Compound; Case; Functional; Remark; Result
otherwise H-terminated Si(001)-2×1; "band of the Ge-H stretch of GeH2 bonded to two Si (the lower in wavenumber of 2 such; one mode per cell) at the reacting site before the step Cl* + H* → HCl(g) (with one atom from each of two neighbouring top atoms that aren't dimerised (GeH-Cl and GeH-H); each site atom also has an outer H), supercell cross-section 2.4 nm²"; rev-vdW-DF2; -; mean length of the stretching bonds 1.551 Å
SiO2 (amorphous, surface OH: 4.1 nm⁻²); "band of the O-H stretch of hydrogen-bonded OH bonded to Si (the higher in wavenumber of 2 such; 2 modes per cell) at the reacting site after the step O-H* + SiMe3Cl → O-SiMe3* + HCl, supercell cross-section 1.5 nm²"; r2SCAN+rVV10; "one small patch, and a learned potential made the glass; the product may have lower forms"; "mean length of the stretching bonds 0.972 Å; Cartesian force constant between the bond's two atoms (along the bond) 44.6 eV/Å²; hydrogen-bond length from H to O 1.90 Å"